According to PBEsol, an ordered alloy with Zr substituting for 1 of 16 W atoms in W (#229) (W15Zr cell in Pm-3m, no net charge) has an average lattice parameter a referred to the host unit cell of 3.169 Å. According to RPBE//rev-vdW-DF2, the Al(N(CH3)2)2I adsorbate on the Al-terminated ZrAl3(110) surface (D0₂₃ structure) (remark: the same calculation in rev-vdW-DF2 missed its lab check; some starts fell apart, so it may be short-lived) has an adsorption energy ΔE_ads (exothermic negative) of -1.51 eV and a reaction energy of formation from solid aluminum and the gases CH4, NH3, HI and H2 of 1.79 eV. According to r2SCAN, the point defect S_{O} in rhombohedral BaTiO3 (#160) has a nearest-neighbour S–O distance, charge state +4 of 1.59 Å, a displacement of S from the lattice site in charge state +4 of 1.18 Å, a nearest-neighbour S–O distance, charge state +2 of 1.71 Å, a displacement of S from the lattice site in charge state +2 of 0.27 Å, a nearest-neighbour S–Ti distance, charge state 0 of 2.26 Å and a displacement of S from the lattice site in charge state 0 of 0.05 Å. At the HSE06 on r²SCAN geometries level, an O atom (bonded to 1 In, 1 Ga and 2 Zn; 2.89 Å from the defect) at an O vacancy holding two H (charge +2; as one H on metal and a hydroxyl; the missing O was bonded to 2 Ga and 2 Zn; nearest metals Zn at 1.5 Å, Ga at 1.9 Å, Zn at 2.2 Å, Ga at 2.3 Å and Ga at 3.3 Å) in amorphous phase of In-Ga-Zn-O with 1:3:2 cation stoichiometry (remark: such values missed their lab check; a learned potential made the glass) shows a ¹⁷O NMR quadrupolar coupling parameter C_Q of -3.11 MHz. According to optB88-vdW//rev-vdW-DF2, the reaction SiH3N(CH3)2* → N(CH3)2* + SiH3* on Co/Si-terminated CoSi(100) precovered with 1.9 (EtCp) per nm² (in-plane cell area 1.56 nm²) (remark: the same calculation in rev-vdW-DF2 missed its lab check on clean surfaces' barriers; an adsorbed state may be short-lived; it may split as it lands; only an estimate, as no saddle converged) has a forward barrier E_a,fwd, referenced to the adsorbed reactant of 0.78 eV. According to r²SCAN+rVV10, the band of the rock of CH3 bonded to Si (mixed with the antisymmetric Si-C stretch of CH3 bonded to Si; the 3rd highest in wavenumber of 3 such; 3 modes per cell) at the reacting site after the step SiMe3(NMe2) → SiMe3* + NMe2* on bare GaAs(110) surface (in-plane cell area of 1.4 nm²) (remark: the product may have lower forms) has an ω_harm (lowest mode of the band) of 681 cm⁻¹ and a highest harmonic normal-mode frequency within the band of 703 cm⁻¹. At the CCSD(T)//ωB97X-D3(BJ) level, the gas-phase reaction Ti(NH2)2Cl2 + NH3 → Ti(NH2)3Cl + HCl (remark: the same calculation in ωB97M-V missed its lab check on activation energies; the saddle lies below the separated products; its basis overbinds saddles with such heavy atoms, so the barrier is probably too low) shows a ΔH‡ (298 K, singlet path, vs. separated reactants) of 54.5 kJ/mol. At the r2SCAN level, an In atom (bonded to 5 O; 3.58 Å from the defect) at interstitial H (charge -1; as a hydroxyl; nearest metals In at 2.6 Å, Zn at 2.8 Å, In at 2.8 Å, In at 2.9 Å and In at 3.0 Å) in amorphous In-Ga-Zn oxide (In:Ga:Zn = 3:1:1) (remark: not checked against measurements; a learned potential made the glass; it may ionize in a larger cell; metals trap two of the electrons, and in HSE06 such forms are almost never as stable as charge +1; includes a lasting rearrangement of the glass; without the cell's charged background, about 0.2 eV higher per unit of positive charge; with the core hole its sign may differ) shows an initial-state In 1s core-level binding energy shift relative to the In average in the defect-free film of -0.36 eV and a defect-induced initial-state shift in the In 1s binding energy of the same atom of -0.32 eV. At the r2SCAN level, Pt at the Σ11 (113)[1-10] symmetric tilt grain boundary in fcc Cu (one solute atom per 0.85 nm²) (remark: not checked against measurements) shows a surface binding energy of the solute relative to a substitutional site in bulk Cu, negative for binding, at the most stable site on either fracture surface of -0.07 eV. According to HSE06-D3(BJ)//r²SCAN+rVV10, the etch step (*N)2(*NH)SiF + HF(g) + NH3(g) → (*N)(*NH)SiF2 + *NH + NH3(g) (HF breaking the Si-N back bond (to *N), with NH3 as the proton's relay) on a-Si3N4 with 4.3 NH2/nm² and 4.3 NH/nm² (site: Si, initial bonds: F 1.61 Å, N 1.70 Å, N 1.78 Å, N 1.82 Å, bond broken: 1.78 Å, cell area: 1.16 nm²) (remark: not checked against measurements; one patch of a glass that a learned potential made; one site of one small amorphous model; the surface is metastable, as it has a lower form) has a total binding energy of the two coadsorbed reactants relative to the free molecules and surface (negative if bound) of -1.42 eV and a reaction energy from separated reactants to separated products at the most favorable site found of -2.11 eV. At the PBEsol on rescaled r²SCAN geometries level, the substitutional Al-Al pair on Si sites in orthorhombic NiSi (#62) (MnP structure, 96-atom host supercell, relaxed distance 3.28 Å, ideal site distance 3.33 Å, 2 common host neighbors) (remark: not checked against measurements) shows a binding energy (positive for attraction) of -0.013 eV. At the HSE06 level, Sc on Al's site next to Y on Al's site in wurtzite AlN (P63mc) (charge -1, spin 1/2, about C1 symmetry, nucleus: Y with 5 N at 2.15 to 3.00 Å, part of the defect, 3.05 Å from the atom with the most spin) (remark: hardly checked against measurements for such a metal; the isotropic part lacks core polarization) shows a smallest-magnitude principal value of the ⁸⁹Y hyperfine tensor of -25.2 MHz, a ⁸⁹Y hyperfine A-tensor eigenvalue of second-largest magnitude of -27.6 MHz and an yttrium-89 principal hyperfine coupling of greatest magnitude of -58.8 MHz. According to r²SCAN-D4/SMD//B3LYP-D4, the aqueous-phase reaction Ga(OH)2(H2O)-NHGa(OH)2(H2O) + H2O2 breaking the Ga-N bond but not the O-O bond of H2O2 (cluster model of GaN) (explicit solvation by 3 further H2O, 1 mol dm⁻³ etchant, mechanism in which the metal first coordinates the new ligand) (remark: this method missed its lab check; the change with temperature is unreliable; the metal has fewer neighbors than in many solids, so may react far more easily than its film; the metal may hold too few waters; ωB97M-V's barriers on metals are below measured ones; forms with a further bridge, which can be much lower, were left out) has a log10 of the Eyring rate constant per bond (s⁻¹) at 80 °C and 1 M etchant of 1.7. At the HSE06 on r²SCAN geometries level, an O atom (bonded to 2 In and 1 Ga; 3.40 Å from the defect) at an O vacancy holding one H (charge +1; as H on metal; the missing O was bonded to 2 Ga and 1 Zn; nearest metals Ga at 1.9 Å, Ga at 1.9 Å, Zn at 2.3 Å, Zn at 3.6 Å and Zn at 3.7 Å) in amorphous phase of In-Ga-Zn-O with 1:4:1 cation stoichiometry (remark: such values missed their lab check; a learned potential made the glass) shows a ¹⁷O NMR quadrupolar coupling parameter C_Q of 5.50 MHz. According to r²SCAN+rVV10//rev-vdW-DF2, Ni(CO)3 adsorbed on Si-terminated NiSi2(111) precovered with 15.6 Ni per nm² (in-plane cell area 1.15 nm²) (remark: the same calculation in rev-vdW-DF2 missed its lab check on clean surfaces; it binds differently on the clean surface) has a change in adsorbate binding energy from the clean surface (positive = weakened, negative = strengthened) of -2.23 eV. According to DD-PBE0 on HSE06 geometries, the point defect Ca_{i} in Si (charge 0, spin 1, about C3v symmetry, nucleus: Si with 4 Si at 2.35 to 2.36 Å, 5.97 Å from the atom with the most spin, mean of 6 alike) (remark: probably depends on the cell's size; the isotropic part lacks core polarization) has a Si-29 contact hyperfine constant of -10.3 MHz and a b(²⁹Si) (A∥ = a + 2b) of -0.21 MHz. According to PBEsol on HSE06 geometries, the (H_{i} + Ga_{Mg}) complex in MgO (charge +1, spin 1/2, about C4v symmetry, nucleus: H with 1 O at 1.03 Å and 1 Ga at 1.70 Å, part of the defect and with the most spin) (remark: this charge is never the stable one) has an A_iso(¹H) of 68.6 MHz, a ¹H dipolar hyperfine coupling T (A∥ = a_iso + 2T) of 35.6 MHz and an integrated spin magnetization in the atom's Voronoi volume of 0.231 electrons. According to r2SCAN, Cd migration by the vacancy mechanism in Al (Fm-3m) (on Al's site, paired with a vacancy of Al) (remark: not checked against measurements) has a migration barrier in all three dimensions of 0.78 eV, a highest saddle-point energy for solute jumps, relative to the most stable solute–vacancy pair of 0.40 eV and a solute–vacancy binding enthalpy at 0 K (positive when the pair is bound) of 0.18 eV. At the r²SCAN+rVV10 level, a shorted capacitor of polar (Pca21) Hf0.5Zr0.5O2 (001) between Ru(0001) electrodes (8 cation planes thick, ordered alloy, hcp Ru strained to fit the film, abrupt single-domain model, polarization counted from cubic fluorite, polarized from bottom to top, with one O moved from the film's outermost layer into the electrode at the top interface, one per 79 Å², neutral cell) (remark: this method missed its lab check; the electrode is strained by up to 5.9%) shows an energy change on moving that oxygen atom into the electrode of 3.67 eV. At the r²SCAN+rVV10 level, the reaction C2H5* + H* → C2H6(g) (recombinative desorption) at two bonded surface atoms (In-C2H5 and Sb-H) on otherwise uncovered (110) surface of InSb (A = 1.80 nm² per surface cell) shows a zero-point correction to the activation barrier of -0.05 eV and a zero-point vibrational contribution to the energy of reaction to the separated products of 0.10 eV. At the PBEsol level, the band of the torsion of OH bonded to Ga (one mode per cell) at the reacting site after the step O-H* + AlMe3 → O-AlMe2* + CH4 on amorphous InGaZnO4 with 6.9 OH per nm² (1.2 nm² cell) (remark: not checked against measurements; one small patch, and a learned potential made the glass; the product may have lower forms; rough, from few k-points) shows a per-cell infrared absorption intensity summed over x and y in the surface plane of 30 km/mol. According to HSE06 (relaxed in HSE06) + transition-state theory with r²SCAN prefactors, H_i defect in amorphous In-Ge oxide, cation ratio In:Ge = 5:1 (remark: a learned potential made the glass; the activation energy is too high, to judge by measurements on In-Ga-Zn oxides) has a standard deviation among samples of the activation energy of the defect diffusivity D, charge +1, 100 to 400 °C of 0.20 eV. At the HSE06 level, the (Ge_{La} + Ge_{La}) complex in hexagonal La2O3 (charge +1, spin 1/2, about C1 symmetry, nucleus: Ge with 4 O at 1.75 to 1.79 Å, part of the defect, 3.76 Å from the atom with the most spin) (remark: this charge is never the stable one) shows a ⁷³Ge quadrupolar coupling constant of -21.2 MHz, a quadrupole asymmetry parameter of 0.76, an integrated spin magnetization in the atom's Voronoi volume of 0.001 electrons and a p contribution to the site's PAW-sphere spin magnetisation of 0.001 electrons. According to DD-PBE0 on HSE06 geometries, the (F_{O} + F_{O}) complex in theta-Al2O3 (#12) (charge -1, spin 1/2, on the O site with 3 Al at a mean 1.83 Å and the O site with 3 Al at a mean 1.79 Å, about C1 symmetry, nucleus: O with 4 Al at 1.79 to 2.04 Å, 3.08 Å from the atom with the most spin) has an a_iso(¹⁷O) of -55.7 MHz, a ¹⁷O anisotropic HFCC A_aniso (A∥ = A_iso + 2A_aniso) of -5.48 MHz, a ¹⁷O quadrupolar coupling constant C_Q of -1.29 MHz and an integrated spin magnetization in the atom's Voronoi volume of 0.048 electrons.